First-principles data

Q: What does HSE06 (relaxed in HSE06) give for V_O defect in amorphous In-Ga-Zn oxide, In/Ga/Zn = 2/1/1 (structure 8, 171 atoms per cell, E_F = E_C, μ = ½E(O2)) (remark: a learned potential made the glass; not checked against measurements)?
A: The formation plus migration energy for long-range diffusion, from the lowest-energy site, charge state +2 is 3.33 eV.

Task: estimate the DD-PBE0 result for oxygen vacancy (V_O) in low-density amorphous InGaZnO4 (ρ = 5.53 g/cm³) (structure 5, 168 atoms per cell, E_F = E_C, μ = ½E(O2)) (remark: a learned potential made the glass; not checked against measurements; corrected for the glass's own relaxation).
Answer: formation plus migration energy for long-range diffusion, from the lowest-energy site, charge state +2 4.94 eV

Q: What does HSE06 give for oxygen vacancy in amorphous indium–gallium oxide (In:Ga atomic ratio 2:1) (structure 1, 180 atoms per cell, E_F = E_C, μ = ½E(O2)) (remark: a learned potential made the glass; not checked against measurements)?
A: The formation plus migration energy for long-range diffusion, from the lowest-energy site, charge state +2 is 2.67 eV.

Task: estimate the r2SCAN result for V_O defect in amorphous In-Ga-Zn oxide, In/Ga/Zn = 2/1/3 (structure 5, 162 atoms per cell, E_F = E_C, μ = ½E(O2)) (remark: a learned potential made the glass; not checked against measurements).
Answer: formation plus migration energy for long-range diffusion, from the lowest-energy site, charge state +2 2.95 eV

Q: What does r2SCAN give for V_O defect in amorphous In-Ga-Zn oxide, In/Ga/Zn = 1/3/6 (structure 1, 154 atoms per cell, E_F = E_C, μ = ½E(O2)) (remark: a learned potential made the glass; not checked against measurements)?
A: The formation plus migration energy for long-range diffusion, from the lowest-energy site, charge state +2 is 4.20 eV.

Q: What does DD-PBE0 give for V_O defect in amorphous In-Ga-Zn oxide, In/Ga/Zn = 2/3/1 (structure 5, 174 atoms per cell, E_F = E_C, μ = ½E(O2)) (remark: a learned potential made the glass; not checked against measurements)?
A: The formation plus migration energy for long-range diffusion, from the lowest-energy site, charge state +2 is 4.52 eV.

Q: What does DD-PBE0 give for interstitial hydrogen in amorphous indium gallium oxide (In:Ga = 3:1) (mean over samples, E_F = E_c, versus ½H2) (remark: a learned potential made the glass; the activation energy is too high, to judge by measurements)?
A: The formation plus migration energy for long-range diffusion, from the lowest-energy site, charge state +1 is 0.28 eV.